crystal; space group; case; functional; result
Ge2Si; #164; -0.75% biaxial strain in the (0001) plane; MS2; volume 21.6 Å³/atom
Cd3HgS4; #160; on the lattice of HgZn3S4; HSE06 hybrid DFT; calculated band gap 1.86 eV